Compound & Symmetry & Case & Theory & Remark & Result & experiment \\
\hline
orthorhombic LaAu(010) slab & Cmcm, orthorhombic & slab thickness = 5.7 Å & r²SCAN & doubtful: it includes the strain energy of another functional's geometry & surface energy 0.75 J/m² & - \\
rhombohedral bismuth oxide(0001) slab & R$\bar{3}$c, rhombohedral & slab thickness = 4.6 Å & PBEsol & - & calculated smallest direct gap 1.890 eV & bulk Bi2O3 (β, tetragonal, P-421c): band gap = 2.58 eV \\